DFT results

Crystal  Symmetry  System  Functional  Remark  Result  lab value
In2B2N3P  P-6m2  -  DFT-LDA  doubtful  average DOS within approximately ±0.2 eV of the Fermi level 0.378 states/eV per atom  -
CuCo3  Cmmm  in the IrCo3 lattice  RPBE  -  average DOS within approximately ±0.2 eV of the Fermi level 1.256 states/eV per atom; ⟨v_F⟩ 2.410 10⁵ m/s; spin polarisation near the Fermi level -75.84 %; largest atomic spin magnetic moment 1.780 Bohr magnetons  -
SnPbSi  Cm  -  DFT-LDA  -  average DOS within approximately ±0.2 eV of the Fermi level 0.059 states/eV per atom  -
Ni2ZnGe  Fm-3m  under 3 GPa pressure  r2SCAN meta-GGA  -  average DOS within approximately ±0.2 eV of the Fermi level 0.432 states/eV per atom; ⟨v_F⟩ 6.980 10⁵ m/s  -
ZrTi2N3  Immm  -  r2SCAN meta-GGA  -  average DOS within approximately ±0.2 eV of the Fermi level 0.411 states/eV per atom  -
CuO  P4_2/mmc  -  r2SCAN meta-GGA  -  average DOS within approximately ±0.2 eV of the Fermi level 0.551 states/eV per atom; ⟨v_F⟩ 2.978 10⁵ m/s  -
Co2GaAl  P4/mmm  +1% uniaxial strain along [110]  DFT (PBEsol)  -  average DOS within approximately ±0.2 eV of the Fermi level 0.524 states/eV per atom; ⟨v_F⟩ 2.573 10⁵ m/s; energy relative to the unstrained structure 0.954 meV/atom; σ_uniaxial (tensile > 0) 2.749 GPa  -
Pt6GeSi2  P31m  under 2 GPa pressure  DFT (PBE)  -  average DOS within approximately ±0.2 eV of the Fermi level 0.180 states/eV per atom  -
In2BAs3  P3m1  -  PBE+D3(BJ)  -  average DOS within approximately ±0.2 eV of the Fermi level 0.070 states/eV per atom  -
Sr2NbTiO6  P4/mmm  biaxially strained by -1% in the (001) plane  AM05+U  -  average DOS within approximately ±0.2 eV of the Fermi level 0.188 states/eV per atom  -
ZrSe  P6_3/mmc  -  DFT-LDA  -  average DOS within approximately ±0.2 eV of the Fermi level 0.372 states/eV per atom  -
GaBPSb  Pmm2  -  DFT (PBEsol)  -  average DOS within approximately ±0.2 eV of the Fermi level 0.304 states/eV per atom; ⟨v_F⟩ 8.045 10⁵ m/s  -
layered LiTiO2  -  in the LiMoO2 lattice  LDA+U  -  average DOS within approximately ±0.2 eV of the Fermi level 0.305 states/eV per atom; ⟨v_F⟩ 4.758 10⁵ m/s  -
CuAl3  I4/mmm  -  WC  -  average DOS within approximately ±0.2 eV of the Fermi level 0.341 states/eV per atom; ⟨v_F⟩ 12.77 10⁵ m/s  -
ordered GaTe0.5Se0.5  Cm  sheared by +3% between the [100] and [010] axes  DFT-LDA  -  average DOS within approximately ±0.2 eV of the Fermi level 0.018 states/eV per atom; energy relative to the unstrained structure 1.775 meV/atom; shear stress component 0.715 GPa  -
AgIn2  R3m  -  rVV10  -  average DOS within approximately ±0.2 eV of the Fermi level 0.427 states/eV per atom  -
NdInOS  P4/nmm  -  DFT (PBEsol)  -  average DOS within approximately ±0.2 eV of the Fermi level 1.648 states/eV per atom; spin polarisation near the Fermi level 91.19 %; largest atomic spin magnetic moment 2.753 Bohr magnetons  -
CoZnOTe  R3m  +1% biaxial strain in (0001), no Poisson relaxation  DFT (PBE)  -  average DOS within approximately ±0.2 eV of the Fermi level 0.538 states/eV per atom; ⟨v_F⟩ 2.264 10⁵ m/s; energy relative to the unstrained structure 1.982 meV/atom; half-trace of the in-plane stress tensor (compression negative) 1.910 GPa  -
rock-salt ZrO  Fm-3m  -  revPBE  -  average DOS within approximately ±0.2 eV of the Fermi level 0.531 states/eV per atom  -
FeNi  R-3m  -  DFT-LDA  -  average DOS within approximately ±0.2 eV of the Fermi level 1.183 states/eV per atom; ⟨v_F⟩ 3.034 10⁵ m/s; spin polarisation near the Fermi level -21.52 %; largest atomic spin magnetic moment 2.152 Bohr magnetons  Fe0.5Ni0.5 (alloy, Fm-3m): ordered moment = 2.54 μB (single crystal, for Fe, 300 K, disordered, neutron scattering)
TiTa2Nb2N5  R3m  at 4 GPa  revPBE  -  average DOS within approximately ±0.2 eV of the Fermi level 0.450 states/eV per atom  -
Ni2GaBi  Pmn2_1  [001] axis strained uniaxially by -1.5%  PW91  -  average DOS within approximately ±0.2 eV of the Fermi level 0.607 states/eV per atom  -
IrO2  P4_2/mnm  -  r2SCAN+SOC  -  average DOS within approximately ±0.2 eV of the Fermi level 0.453 states/eV per atom  -
SnCdSeTe  Pm  in the SnGeSeTe lattice  DFT (PBEsol)  doubtful  average DOS within approximately ±0.2 eV of the Fermi level 0.222 states/eV per atom; ⟨v_F⟩ 6.253 10⁵ m/s  -